First-principles data

According to DD-r2SCAN, Ti on B's site in BN (F-43m) (in its lowest form at each charge) (remark: not checked against measurements) has a diagonal component of the isotropic elastic dipole tensor, P$_{11}$ = P$_{22}$ = P$_{33}$ (charge state 0, positive for lattice expansion) of 31.1 eV.
At the r²SCAN level, Ga-site Pt (Pt$_\text{Ga}$) in zinc blende GaAs (#216) (most stable configuration of each charge state) (remark: the spin is unsure) shows a diagonal component of the isotropic elastic dipole tensor, P$_{11}$ = P$_{22}$ = P$_{33}$ (charge state 0, positive for lattice expansion) of 0.1 eV.
At the r²SCAN level, a defect pair of a vacancy and a substitutional Mo dopant (Vac$_\text{W}$–Mo$_\text{W}$) in cubic W (#229) (ground-state configuration along the migration path) (remark: a rival form or path lies close; the same calculation in PBEsol missed its lab check) shows an isotropic elastic dipole (positive for lattice expansion) of -11.4 eV.
According to HSE, Cl on Se's site in zinc-blende ZnSe (F-43m) (in its lowest form at each charge) (remark: not checked against measurements) has a one third of the trace of the isotropic elastic dipole tensor, Tr(P)/3, in the +1 charge state with the Fermi energy at the valence-band edge (positive if the defect expands the lattice) of 2.2 eV.
According to HSE, interstitial Zr (Zr$_\text{i}$) in hexagonal La$_2$O$_3$ (#164) (ground-state configuration along the migration path) (remark: a rival form or path lies close; the supercell may bias an open shell's anisotropy; not checked against measurements) has a one third of the trace of the isotropic elastic dipole tensor, Tr(P)/3, in the +2 charge state with the Fermi energy at the valence-band edge (positive if the defect expands the lattice) of 9.8 eV.
At the r²SCAN level, Ga-site Be (Be$_\text{Ga}$) in cubic GaSb (most stable configuration of each charge state) (remark: not checked against measurements) shows a one third of the trace of the isotropic elastic dipole tensor, Tr(P)/3, in the -1 charge state with the Fermi energy at the valence-band edge (positive if the defect expands the lattice) of -5.4 eV.